First-principles data

According to DFT (r2SCAN), orthorhombic CuZrVS4 (Imma, orthorhombic) has a total magnetic moment per atom of 0.3 μB per atom.
According to DFT (r2SCAN), Pd5Pt4Zn (Pmmm) has an average Bader volume per Pd atom of 14.4 Å3, an average Bader volume per Pt atom of 16.4 Å3 and an average Bader volume per Zn atom of 11.2 Å3.
According to DFT (r2SCAN), Ni4Pd5 (I4/mmm) has a saturation magnetization of 0.48 T and a spin polarization at the Fermi level of -39 %.
At the r2SCAN+U level, triclinic FeAl2(PO4)3 (P1, triclinic) shows a C44 of 40.9 GPa, a C55 of 14.7 GPa, a C66 of 41.4 GPa, a C14 of 0.5 GPa, a C15 of 0.3 GPa and a C16 of -1.5 GPa.